a learned potential predicts that (Al$_{2}$O$_{3}$)$_{0.404}$(SiO$_{2}$)$_{0.529}$(Y$_{2}$O$_{3}$)$_{0.066}$ glass has a mass density (ρ) of 2.869 g cm⁻³, a total atomic number density of 77.39 atoms/nm³ and a ⟨CN_cation⟩ of 4.433. r²SCAN+rVV10 gives Si$_{6}$As$_{14}$Se$_{59}$S$_{21}$ glass (at.%) (remark: a learned potential made the glass) a mass density (ρ) of 3.672 g cm⁻³, a Young's modulus of 11.8 GPa, a mean coordination number ⟨r⟩ of 2.26, an average distance between bonded atoms of 2.313 Å and a formation energy per atom (E$_{form}$) of -0.0708 eV atom⁻¹. r²SCAN with HSE06's shift gives amorphous Ga24Sb18Se58 (remark: a learned potential made the glass; this method failed a lab check: Tauc gap, between like materials) a calculated E$_{Tauc}$ of 1.45 eV. r²SCAN+rVV10 gives amorphous Zr66Sc22Al6Nb6 oxide (remark: a learned potential made the glass) a mass density (ρ) of 5.084 g cm⁻³, a Young's modulus of 142 GPa, a ⟨CN_cation⟩ of 6.33, an average distance between bonded atoms of 2.109 Å and a formation energy per atom (E$_{form}$) of -3.62 eV atom⁻¹. r²SCAN with HSE06's shift predicts that Ga$_{30}$Ge$_{10}$Te$_{44}$Se$_{16}$ glass (at.%) (remark: a learned potential made the glass; this method failed a lab check: Tauc gap, between like materials) has a calculated E$_{Tauc}$ of 1.03 eV. r²SCAN+rVV10 gives non-crystalline 88.3SiO₂-6.4Na₂O-5.3TiO₂ (mol%) (remark: a learned potential made the glass) a mass density (ρ) of 2.262 g cm⁻³, a Young's modulus of 58.1 GPa, a ⟨CN_cation⟩ of 4.19, an average distance between bonded atoms of 1.756 Å and a formation energy per atom (E$_{form}$) of -2.93 eV atom⁻¹. r²SCAN+rVV10 gives (In$_{2}$O$_{3}$)$_{0.274}$(ZnO)$_{0.408}$(HfO$_{2}$)$_{0.318}$ glass (remark: a learned potential made the glass) a mass density (ρ) of 7.266 g cm⁻³, a Young's modulus of 106 GPa, a ⟨CN_cation⟩ of 5.30, an average distance between bonded atoms of 2.097 Å and a formation energy per atom (E$_{form}$) of -2.29 eV atom⁻¹. r²SCAN with HSE06's shift gives Ge$_{31}$Sb$_{7}$Se$_{62}$ glass (at.%) (remark: a learned potential made the glass; this method failed a lab check: Tauc gap, between like materials) a calculated E$_{Tauc}$ of 1.52 eV.